Calculated properties

H-terminated Si(001)-(2×1), band of the Ge-H stretch of GeH bonded to three Si (one mode per cell) at the reacting site before the step BH3(g) + H* → BH2* + H2(g) (at a surface Ge atom next to Si), 2.4 nm² cell by GGA-PBEsol (remark: not checked against measurements; rough, from few k-points) -> integrated IR absorption intensity per cell, summed over both in-plane polarisations 37 km/mol
(0001) face of beta-Si3N4 carrying 6.0 NH2 sites and 6.0 NH sites per nm², band of the antisymmetric N-H stretch of weakly hydrogen-bonded NH2 bonded to Si (3 modes per cell) at the reacting site after the step N-H* + SiMe3(NMe2) → N-SiMe2(NMe2)* + CH4, 1.5 nm² cell by rev-vdW-DF2 (remark: not checked against measurements; the product may have lower forms) -> absolute IR intensity A per cell (E-field perpendicular to the surface) 14 km/mol
α-cristobalite SiO2(101) slab bearing 4.9 single silanols (≡Si-OH) per square nanometer of surface, band of the C-O stretch of CO bonded to Mo (the lower in wavenumber of 2 such; 4 modes per cell) at the reacting site after the step Mo(CO)6 → Mo(CO)5* + CO, 1.6 nm² cell by GGA-PBEsol (remark: not checked against measurements; the product may have lower forms; rough, from few k-points) -> integrated IR absorption intensity per cell, summed over both in-plane polarisations 4700 km/mol